Task: estimate the GGA-PBE result for B1 NaCl.
Answer: compression modulus 24 GPa
As measured, NaCl (Fm-3m) has a bulk modulus of 24.1 GPa.